formula & space group & case & theory & result \\
\hline
InSmS$_2$ & R-3m & - & HSE06 & density 5.06 g/cm³; energy above competing phases 77 meV/atom \\
K$_2$SnCl$_4$·H$_2$O & Pnma & - & r²SCAN+rVV10 & formation energy -1.63 eV/atom \\
CuPb$_4$Cs$_3$F$_{12}$ & P2/m & - & PBE0 & calculated least direct gap 5.32 eV; calculated band gap with spin-orbit coupling 4.28 eV; density 5.50 g/cm³; energy above competing phases 42 meV/atom \\
Hg$_2$S$_3$O$_4$ & P2$_1$/m & - & HSE06 & calculated least direct gap 3.54 eV \\
ZrSc$_3$N$_4$ & Cmmm & - & r²SCAN+rVV10 & formation energy -2.24 eV/atom \\
ordered TiGe$_{0.5}$Si$_{1.5}$ & Pmmn & - & r2SCAN & bulk modulus 129 GPa \\
Ti$_6$Ba$_4$HO$_{13}$ & I4/mmm & - & r2SCAN & density 5.71 g/cm³; energy above competing phases 35 meV/atom; cohesive energy 6.23 eV/atom; states at Fermi level 0.15 per eV per atom \\
CdCsSb & P4/nmm & - & r²SCAN+rVV10 & formation energy -0.54 eV/atom \\
AgBaSF & P4/nmm & - & r²SCAN+rVV10 & density 5.95 g/cm³; energy above competing phases -53 meV/atom; cohesive energy 4.64 eV/atom \\
Rb2PdS & Cmcm & - & r2SCAN & density 4.66 g/cm³; energy above competing phases 67 meV/atom; cohesive energy 2.97 eV/atom \\
GeSi$_{11}$C$_{12}$(100) surface & Pm & against: water & r²SCAN+rVV10 & semilocal ionisation energy 5.66 eV; semilocal electron affinity 3.12 eV \\
Zn3Ge7P6 & P-42m & - & HSE06 & calculated band gap 0.79 eV \\